Simulation summary

compound	symmetry	functional	ΔH_f [eV atom⁻¹]
Au₂HgSnSeTe₃	#8	HSE06	-0.2
NbAgGa2	P4/mmm	LDA	-0.2